First-principles data

At the DFT-r2SCAN level, trigonal Rb₃Na(BO₃)₂ [#164] shows a mean net atomic charge of Rb from Bader analysis of 0.87 e, a mean net atomic charge of Na from Bader analysis of 0.90 e, a mean net atomic charge of B from Bader analysis of 2.40 e and a mean net atomic charge of O from Bader analysis of -1.38 e.

According to DFT-r2SCAN, ScZn8 [I4/mmm] has a real permittivity ε′ at 633 nm of -23 and an imaginary part of the dielectric function at 633 nm of 28.

According to r2SCAN+SOC, orthorhombic Na₂TlBr₅ [#63] has a spin splitting of the valence band of 0.00 meV, a valence-band spin-splitting coefficient α of 0.00 eV Å, an energy separation of the spin-split conduction bands of 0.00 meV and a spin-splitting strength α in the conduction band of 0.00 eV Å.

At the DFT-r2SCAN level, rhombohedral Sc₄CoRh₂Au [#166] shows an absolute value of the spin moment μ_S at the Co site (SOC included) of 1.52 μB and an absolute value of the spin moment μ_S at the Rh site (SOC included) of 0.21 μB.

At the r2SCAN+U level, MgVP2O7 [C2] shows an average Bader volume of Mg of 4.9 Å³, an average Bader volume of V of 11.0 Å³, an average Bader volume of P of 2.6 Å³ and an average Bader volume of O of 14.2 Å³.

At the DFT-r2SCAN level, tetragonal Zr₂Pd₉Ga [#123] shows a L* of 83, a redness (a*) of -1, a CIE 1976 b* coordinate of 0.00 and a chroma (C*_ab) of 1.

According to DFT-r2SCAN, La2NiPN [P21/m] has a C46 of -0.1 GPa.

According to DFT-r2SCAN, tetragonal Zr₂NiPdCu₂Al₂ [#115] has a mean imaginary part of the interband dielectric function from 800 to 2500 nm of 32.

At the r2SCAN+U level, La2CuMnO6 [C2/m] shows a Mn–O nearest-neighbor distance of 1.89 angstrom, a Cu–O nearest-neighbor distance of 1.96 angstrom and a La–O nearest-neighbor distance of 2.37 angstrom.

According to r2SCAN shifted to the HSE06 gap, tetragonal K₄InPu₃O₁₂ [#139] has a refractive index at 589 nm (E ⊥ c) of 2.88 and a n (E ∥ c, λ = 589 nm) of 2.54.

At the DFT-r2SCAN level, TlBe2F5 [C2/c] shows a density ρ of 4.61 g/cm³.

At the DFT-r2SCAN level, LaAgZnAs2 [P3m1] shows a ΔE(VB1–VB2) of 0.00 eV.

At the DFT-r2SCAN level, KCoHfS3 [P21/m] shows a ΔE to next VB (same spin) of 0.37 eV.

At the DFT-r2SCAN level, monoclinic VW₃P₈ [#8] shows a main component V_zz of the EFG tensor at V of 3.09 ×10²¹ V/m², a V quadrupolar asymmetry parameter η_Q of 0.56, an unsigned quadrupole coupling constant (QCC) of V of 3.89 MHz and a highest V NQR frequency of 0.806 MHz.

According to r2SCAN+rVV10, orthorhombic RbSeH·H₂O [#36] has an electron effective mass m_n* (density of states) of 0.38 m_e, a conduction band effective density of states N_c at 300 K of 5.9e+18 cm⁻³, an energy difference between the first and second conduction bands of 1.66 eV, a hole effective mass m_p* of 2.4 m_e, a hole density-of-states effective mass of 2.8 m_e and a N_v at 300 K of 1.2e+20 cm⁻³.

At the DFT-r2SCAN level, hexagonal Mg₃Ru₂ZnSn₃ [#189] shows a main component V_zz of the EFG tensor at Sn of -8.36 ×10²¹ V/m² and a Sn quadrupolar asymmetry parameter η_Q of 0.32.

At the DFT-r2SCAN level, hexagonal RhPtSn [#194] shows a real permittivity ε′ at 633 nm of -1.1 and an imaginary part of the dielectric function at 633 nm of 15.

At the DFT-r2SCAN level, monoclinic RbTlGe₂F₆ [#15] shows a main component V_zz of the EFG tensor at Rb of -5.09 ×10²¹ V/m², a Rb quadrupolar asymmetry parameter η_Q of 0.58, an unsigned quadrupole coupling constant (QCC) of Rb of 16.4 MHz, a highest Rb NQR frequency of 8.66 MHz, a main component V_zz of the EFG tensor at Tl of 5.66 ×10²¹ V/m² and a Tl quadrupolar asymmetry parameter η_Q of 0.31.

According to r2SCAN+rVV10 shifted to the HSE06 gap, monoclinic CsHg₂Br₅ [#11] has an energy at which direct absorption first reaches 1 per micrometre of 3.09 eV, a calculated onset energy in excess of the band gap E_g of 0.15 eV, an energy at which direct absorption first reaches 10 per micrometre of 3.72 eV, an absorption coefficient at 589 nm from direct transitions of 0.00 per μm and an ideal solar cell efficiency for a 0.5 μm thick absorber with direct absorption only of 3.4 %.

According to r2SCAN+U+rVV10, monoclinic TlV₂Br₆ [#12] has a V local moment of 2.27 μB.

At the r2SCAN+U level, orthorhombic K₂CrOF₅ [#63] shows a bulk elastic modulus of 23 GPa.

According to DFT-r2SCAN, Ti2Nb3Zn3 [Pmmm] has a ρλ figure of merit along the worst transport axis of 26.3 ×10⁻¹⁶ Ω m².

According to DFT-r2SCAN, rhombohedral Sc₈PSe₃S₃ [#166] has an energy width ΔE of the hyperbolic window of 0.00 eV and a mean imaginary part of the interband dielectric function from 800 to 2500 nm of 26.

According to r2SCAN+rVV10, tetragonal neptunium(IV) chloride [#141] has a N_v at 300 K of 4.9e+20 cm⁻³, a ΔE to next VB (same spin) of 0.03 eV and an energy distance to the opposite-spin VBM of 0.48 eV.